Simulation summary

| Formula | System | Method | Remark | Result |
|---|---|---|---|---|
| bare Si0.5Ge0.5(100), with buckled dimers (p(2×2)) | C atom (in C6H18N3Sn; bonded to 3 H and N; one of 6 alike) of reacted Sn(NMe2)4 (split into C6H18N3Sn (on Ge and Si) and C2H6N (on Si)), coverage 0.82 per nm² | r2SCAN on r2SCAN+rVV10 geometries | one random arrangement of the alloy; other products may be lower | ground-state partial charge on C from Bader analysis 0.41 e; C Bader charge (core-hole state, incl. hole charge) -0.73 e; Bader electrons gained by the adsorbate upon core-hole creation (overestimates the charge transfer) 0.18; max–min spread in initial-state C 1s chemical shifts among like atoms 0.43 eV |
| HfO$_2$(001) (monoclinic, fluorinated, bridging F: 7.6 nm⁻²) | C atom (bonded to 3 H and Si; one of 5 alike) of intact adsorbed SiMe3(NHSiMe3), coverage 0.95 per nm² | r2SCAN on r2SCAN+rVV10 geometries | one of several forms of this termination; the surface is metastable, as it has a lower form | ground-state partial charge on C from Bader analysis -0.73 e; C Bader charge (core-hole state, incl. hole charge) -1.37 e; Bader electrons gained by the adsorbate upon core-hole creation (overestimates the charge transfer) 0.07; max–min spread in initial-state C 1s chemical shifts among like atoms 0.45 eV |
| β-Si$_3$N$_4$ (0001) with surface densities of 6.0 nm⁻² for NH$_2$ and 6.0 nm⁻² for NH | C atom (in C8H21N3Ta; bonded to N and 3 C) of the adsorbed product of the step N-Ta(NtBu)(NEt2)2* + NH3 → N-Ta(NtBu)(NH2)(NEt2)* + HNEt2 (earlier: Ta(NtBu)(NEt2)3 binds at N-H and loses NEt2 as HNEt2), coverage 0.67 per nm² | r2SCAN on r2SCAN+rVV10 geometries | the product may have lower forms | ground-state partial charge on C from Bader analysis 0.49 e; C Bader charge (core-hole state, incl. hole charge) -0.65 e; Bader electrons gained by the adsorbate upon core-hole creation (overestimates the charge transfer) 0.12 |
| adsorbate-free Ir(111) | C atom (bonded to 3 H and Al; C-Al 1.98 Å) of intact adsorbed AlHMe2, coverage 0.98 per nm² | r2SCAN on r2SCAN+rVV10 geometries | at best metastable, as a reacted form is lower | ground-state partial charge on C from Bader analysis -0.76 e; C Bader charge (core-hole state, incl. hole charge) -1.48 e; Bader electrons gained by the adsorbate upon core-hole creation (overestimates the charge transfer) 0.41 |